Simulation summary

When interstitial S solute at the asymmetric 52.2° Σ75 (3 -4 0)/(2 -11 10) boundary in fcc Cu (site ranked 9 of 62 from the most stable by a learned potential, 1.04 solute atoms per nm²) is calculated with PBEsol (remark: not checked against measurements; the solute changed the boundary's structure), the impurity segregation energy from the most stable site in the copper bulk (negative if the impurity is bound) is -0.73 eV.